First-principles data

Q: What does r²SCAN+rVV10 give for Al$_{2}$BaTe$_{4}$ (space group P4/nbm, No. 125)?
A: The compression modulus is 26 GPa.